First-principles data

r²SCAN with half a core hole predicts that an O atom (neighbours Zn at 1.89 Å (which has 3 O), In at 2.11 Å (5 O), In at 2.17 Å (5 O); 2.7 Å from the defect) at an O vacancy (charge 0; the missing O was bonded to 2 Ga and 1 Zn; nearest metals Ga at 1.4 Å, Ga at 1.6 Å, Zn at 2.2 Å, Ga at 3.3 Å and In at 3.3 Å) in amorphous InGaZnO4 of low density (5.24 g/cm³) (1 eV broadening, energy scale calibrated to ZnO's measured peak) (remark: not checked against measurements; a learned potential made the glass) has an oxygen K-edge photoabsorption cross section at peak 1 of 3 of 1.30 Mb, an oxygen K-edge photoabsorption cross section at peak 2 of 3 of 0.79 Mb and an O K-edge XAS peak height (absolute cross section, 3rd of 3 peaks) of 0.43 Mb.